DFT results

Compound; Symmetry; Method; Remark; Formation enthalpy [eV per atom]
InAl3BAs5; R3m; MACE-MPA-0 (machine-learned potential); -; -0.16
InAl2N2Sb; P3m1; RPA@r2SCAN; -; -0.24
Zr6P3Se4S2; C2/m; BEEF-vdW; -; -1.40
Ba2IrRuIn4; Amm2; GGA-PBEsol; -; -0.26
Mn2Zr2CGe2; I4/mmm; MS0; doubtful: it includes the strain energy of another functional's geometry; -0.53
C7H10O5; P1; rVV10; -; -0.53
Ca2HfBiO6; R3; GGA-PBEsol; -; -2.67
Pt4Co4Ga; I4/mmm; GGA-PBEsol; -; -0.17